DFT results

- bct Sn [I4/mmm], (100) surface, 6.0 Å film: PET-OMAD-S (machine-learned potential) surface energy 0.44 J m⁻² [measured: Sn (I41/amd): mean surface energy = 0.68 J/m² (polycrystal)]
- ZrSnSe4 [P2/m], sheet, 1 layer: r2SCAN+D3(BJ)+SOC vacuum work function 6.07 eV
- α-Cl2Mg, 2D form, 1 ML: PBE+D3(BJ) cleavage energy E_cl 0.20 J m⁻²
- Br6Cl2Ta3, 2D form: PET-OMAD-S (machine-learned potential) (remark: doubtful: the cell and its end members may not have kept one structure) enthalpy of mixing from the two-dimensional end members Ta3Br8 and Ta3Cl8 of the same structure type 12.45 meV per atom
- Ga2PAs [P-4m2], (100) surface, 5.9 Å film: HSE06@PBE calculated electronic band gap 0.79 eV [measured: bulk GaP0.5As0.5 (alloy, F-43m): band gap = 2.05 eV]
- KAgO [I4/mmm], Co substituting for Ag, 1 in 12: PBE total spin moment m_s of the cell 2 μB, largest atomic spin magnetic moment 1.760 μB
- Sc3Al2N5 [C2/m], (100) surface, 13.2 Å film: PBE (remark: doubtful: it includes the strain energy of another functional's geometry) surface energy 3.04 J m⁻²
- CN2Nb2Ta(010) slab [Imm2], t_film = 4.4 Å: PBE vacuum work function 3.26 eV